Calculated properties

compound, symmetry, case, method, median MFP of heat-carrying phonons [nm], median speed of heat-carrying phonons [km s⁻¹], median lifetime of heat-carrying phonons [ps]
monoclinic strontium manganese diphosphate (SrMnP₂O₇), P2₁/c, 300 K, r2SCAN+U, 21, 2.7, 6.3
rhombohedral SrLa₂HfO₆, R3, 300 K, DFT-r2SCAN, 69, 2.6, 19
Mg2OS, Pmmn, at 300 K, DFT-r2SCAN, 11, 3.8, 3.1
α-alane (aluminium hydride), -, 600 K, DFT-r2SCAN, 25, 5.2, 5.4